Computed values

compound, symmetry, case, method, remark, result, experimental value
SiP, R-3m, "free-standing 2D crystal, 2-layer", PET-MAD-S 1.6+D3(BJ) (machine-learned potential), -, cleavage energy 0.3 J/m2, -
SbNbO4, C2/c, -, hybrid DFT (HSE06), -, Sb–neighbour distance averaged over the 8 closest atoms 2.493 Å, -
TiAlN, I-4m2, -, DFT (r2SCAN), -, volume 12 Å3/atom, -
CoPd, Pmma, -, r²SCAN-L, -, density of electronic states g(E) within roughly 0.4 eV on either side of the Fermi level 1.040 states/eV per atom; spin polarization P close to the Fermi level -75.11 %; maximum local spin moment 1.981 μB, "CoPd (phase not stated): ordered moment = 1.97 μB (for Co, neutron diffraction)"
Co, R-3m, -, DFT (r2SCAN), -, net spin moment 1.8 μB/atom, Co (P63/mmc): saturation moment per atom = 1.72 μB (bulk)
Ga6P4SbAs, C222, "neutral As-on-Ga antisite (next to 4 P), 48-atom cell", M06-SX, -, calculated largest E_g near the Fermi energy 0.993 eV; calculated energy gap between occupied and unoccupied states 0.993 eV, -
Cd6S5Se, P2/m, "Br substituting for Se, 1 in 4", DFT (r2SCAN), -, length of lattice vector a 6.746 Å; cell length b 3.887 Å; cell parameter along the c axis 9.533 Å; mean dopant-site bond length (CN = 6) 2.923 Å; relative change in mean atomic volume 0.506 %, -
L12 Pt3Al, -, -, r²SCAN+rVV10, -, density of electronic states g(E) within roughly 0.2 eV on either side of the Fermi level 0.639 states/eV per atom; mean Fermi velocity ⟨v_F⟩ 4.039 10⁵ m/s, -
Mg3Y3PdCuGa, P3, -, DFT (r2SCAN), -, length of lattice vector a 7.469 Å; cell parameter along the c axis 4.072 Å, -
Nb5Pd4As4, -, "(110) film, about 7 Å thick, with Pt for the outermost Pd", DFT (PBEsol), -, work function Φ 4.6 eV, -
Hf2SSe3, Pmn21, -, DFT-LDA, -, directionally averaged hole effective mass (harmonic mean) 0.253 m₀, -
β-BiTaO4, -, "C atom occupying an O lattice site (C_O) (site 2 of 8), 3.12% C doping", DFT (r2SCAN), doubtful: two programs disagree under PBEsol, maximum local spin moment 1.127 μB, -
MoP, P3m1, "Re atom occupying a Mo lattice site (Re_Mo), 1/18 substitution", SCAN, doubtful: it includes the strain energy of another functional's geometry, substitution energy 0.9 eV, -
CaCuO2, P4/mmm, "Ni substituting for Cu, 1 in 8", DFT (PBEsol), doubtful, substitution energy 0.0 eV, -
Hf3InN2, P63/mmc, -, AM05, -, density of electronic states g(E) within roughly 0.4 eV on either side of the Fermi level 0.445 states/eV per atom, -
CaPbO3, Pnma, "(100) surface, 11.8 Å film", hybrid DFT (HSE06), -, conduction band minimum below the vacuum level 5.3 eV, -
Ta2Mo3S5Se5, P1, "Bi substituting for Mo (next to 4 S and 2 Se), 1 in 6", r²SCAN+rVV10, -, substitution energy 4.7 eV, -
Cu2FeAlO4, P-3m1, "(11-20) facet, film 5.6 angstroms in thickness", DFT (r2SCAN), -, surface energy σ 1.1 J/m2, -
FeRh2In, Fm-3m, "(110) surface, 4.4 Å film", PBEsol+DMFT, -, calculated band gap 0.0 eV, -
chalcopyrite CuAlS2, I-42d, "In substituting for Cu, 1 in 8", DFT (r2SCAN), -, length of lattice vector a 5.362 Å; cell parameter along the c axis 10.56 Å; mean dopant-site bond length (CN = 4) 2.765 Å; relative change in mean atomic volume 3.315 %, -
MnPtRhPd6, Cm, -, DFT (r2SCAN), not the ground state, density of electronic states g(E) within roughly 0.4 eV on either side of the Fermi level 1.081 states/eV per atom; spin polarization P close to the Fermi level -7.14 %; maximum local spin moment 4.194 μB; mixing enthalpy with respect to C2/m MnRh2Pd6 and C2/m MnPt2Pd6 -0.180 meV/atom, -
Zr2Co2Au, P4/mbm, "(100) facet, film 10.4 angstroms in thickness", DFT (PBEsol), -, surface energy σ 2.2 J/m2, -
Sr2Zn3Al4Si, P-4m2, "neutral Si-on-Zn antisite (4-fold site), 30-atom cell, from the pure elements", PET-MAD-S 1.6 (machine-learned potential), -, formation energy 0.1 eV, -
Mg6CoSn2, P-62m, "Cu atom occupying a Mg lattice site (Cu_Mg) (13-fold site), 1/18 substitution", PET-OMat-S (machine-learned potential), -, substitution energy 0.5 eV, -